| compound | case | theory | remark | transition level above valence band of amorphous ZrO2 (+3/+2) [eV] | transition level above valence band of amorphous ZrO2 (+2/+1) [eV] |
|---|---|---|---|---|---|
| an O vacancy with added H near the interface of amorphous ZrO2 on amorphous Al2O3 | 1.8 Å into the amorphous ZrO2 from interface 1 | TASK | one site in one model; a metastable level in HSE06; the passivant doesn't stay bonded at the defect; its depth differs with its charge; the same calculation in HSE06 missed its lab check | 3.69 | 0.99 |